Within optB88-vdW//rev-vdW-DF2, SiHCl3* → SiHCl2* + Cl* on Co/Si-terminated CoSi(100) with 8.5 Cl/nm² preadsorbed (simulation cell of 1.17 nm² in the surface plane) (remark: the same calculation in rev-vdW-DF2 missed its lab check on clean surfaces' barriers; the surface itself rearranges; the saddle has no imaginary mode on a rigid slab; the layer rearranges into a higher form than its reference, and a lower one may exist) is found to have an activation barrier from the adsorbed reactant of 3.14 eV. the reaction MoH2(EtCp)2* → MoH2(cyclo[C(CH2CH2)CHCHCHCH])(EtCp)* + H* on Mo(110) precovered with 9.1 O per nm² (simulation cell of 1.75 nm² in the surface plane) was studied in rev-vdW-DF2 (remark: this method missed its lab check on clean surfaces' barriers; an adsorbate's ring lies on the surface, and has nearly left its metal), where its activation barrier from the adsorbed reactant equals 0.99 eV. the reaction Si3H8* → SiH3SiH2* + SiH3* on Si-terminated C54-TiSi2(111) precovered with 1.7 C6H6 per nm² (1.82 nm² cell) was studied in RPBE//rev-vdW-DF2 (remark: a pose with a barely broken bond is lower; an adsorbed state may be short-lived; it may split as it lands; the reactant is unbound in this method, so this means little), where its activation barrier from the adsorbed reactant equals 0.85 eV. CH3C(O)CHCCH2* → CH3C(O)CHCCH* + H* on the Sc/Si-terminated ScSi(010) surface (lattice constants c < a < b) was studied in optB88-vdW//rev-vdW-DF2 (remark: the same calculation in rev-vdW-DF2 missed its lab check), where its activation barrier from the adsorbed reactant equals 0.93 eV and its energy of the transition state relative to the gas-phase reactant equals -2.92 eV.